First-principles data

Compound & Space group & System & Method & Remark & Result \\
\hline
CTe$_2$ (carbon ditelluride) & Ibam & at 6 gigapascals & rVV10 & - & N(E) within ~0.4 eV of E$_F$ 0.425 states/eV per atom \\
NaDySSe & R3m & - & TASK & - & N(E) within ~0.2 eV of E$_F$ 1.138 states/eV per atom; average electron speed at the Fermi level 0.569 10⁵ m/s; spin polarization P close to the Fermi level -100 %; maximum site-projected spin moment 4.750 Bohr magnetons \\
ScPt$_5$As & P4/mmm & - & SCAN+rVV10 & - & mean atomic volume 15.6 Å³/atom \\
PrVOSe$_2$ & C2/m & (001) plane strained biaxially by -0.5% & PET-OMat-S (machine-learned potential) & - & strain energy per atom 0.527 meV atom⁻¹; ⟨σ$_∥$⟩ (tension positive) -0.862 GPa \\
Ti$_3$SbO$_2$ & P-3m1 & - & OFR2 & - & heat of formation -1.64 eV/atom \\
C$_5$H$_{13}$O$_3$P & P2$_1$/c & - & r²SCANh & - & computed lowest direct band-gap energy E$_{dir}$ 6.385 eV \\
Sn$_4$S$_3$Te & Amm2 & - & DFT (r2SCAN) & - & unit cell dimension a 4.164 Å; cell length b 11.97 Å; cell length c 8.729 Å; crystal density 5.332 g/cc; nearest-neighbor distance averaged over all atoms 2.803 Å; shortest S–X distance (X in the first shell) 2.729 Å \\
MgCd$_2$Hg$_2$Se$_5$ & I-4m2 & - & WC & doubtful: it includes the strain energy of another functional's geometry & heat of formation -0.59 eV/atom \\
C$_5$H$_9$NO$_3$S & P1 & - & LC-ωPBE & - & computed band gap 11.44 eV \\
HgCoS$_2$ & R-3m & - & DFT (LDA) & - & N(E) within ~0.2 eV of E$_F$ 0.490 states/eV per atom; average electron speed at the Fermi level 4.308 10⁵ m/s; elastic tensor component C$_{11}$ 168.0 GPa; elastic tensor component C$_{12}$ 83.02 GPa; elastic tensor component C$_{13}$ 71.17 GPa; elastic tensor component C$_{33}$ 209.5 GPa \\
Cu$_7$Pb & I4/mmm & in the Fe$_7$Pb lattice & MACE-MPA-0 (machine-learned potential) & - & elastic tensor component C$_{11}$ 194.3 GPa; elastic tensor component C$_{12}$ 55.11 GPa; elastic tensor component C$_{13}$ 131.1 GPa; elastic tensor component C$_{33}$ 135.4 GPa \\
C$_{10}$H$_4$Cl$_4$N$_2$O$_2$ & C2/c & at 4.5 gigapascals & r²SCAN+D3(BJ) & - & computed band gap 2.54 eV \\
FrNa$_2$Ag$_3$Sb$_2$ & R-3m & - & hybrid DFT (HSE06) & - & computed band gap 1.17 eV \\
LaCu & P6$_3$/mmc & - & DFT-PBEsol & - & computed band gap 0.00 eV \\
NpSi2 & C2/c & +3.6% uniaxial strain along [010], other dimensions held & DFT (LDA) & - & net spin moment 0.00 μ_B/atom \\
Ba$_3$SnS$_4$ & Pmm2 & - & hybrid DFT (HSE06) & - & computed band gap 1.37 eV \\